crystal  symmetry  system  expt.  method  work function [eV]
RuOs2O6  Pnnm  (211) surface  -  r²SCAN  5.29
MoCr2Mn2  I4/mmm  (118) surface  -  r2SCAN+rVV10  3.99
Fe2Se3  R-3c  (0001) surface  -  r²SCAN  5.50
PtLa2Se(010) surface  #63  -  -  r²SCAN  2.63
GaZnIrSc(100) surface  #216  -  -  r²SCAN  3.53
HfMnSi  Pnma  (112) surface  -  r²SCAN  4.22
HgPt(201) surface  #123  -  -  r²SCAN  4.56
Rh2La3Sb3(01-18) surface  #166  -  -  r²SCAN  3.69
W2Mo2CH2(100) surface  #55  -  -  r²SCAN  4.71
BiIn2BaSb(01-15) surface  #166  -  -  r2SCAN+rVV10  3.41
NiMnGe(110) surface  #216  -  -  r²SCAN  4.37
Al3Ni2Mn(11-20) surface  #164  -  -  r²SCAN  4.67
V5Si3  I4/mcm  (211) surface  -  r²SCAN  4.50
MnCoB  Pnma  (111) surface  -  r²SCAN  4.62
NbB(116) surface  #141  -  NbB (Cmcm): work function 3.58 eV (extrapolated to 0 K from linear high-temperature dependence)  r²SCAN  3.47
Nb2VMn3  R-3m  (02-21) surface  -  r²SCAN  3.85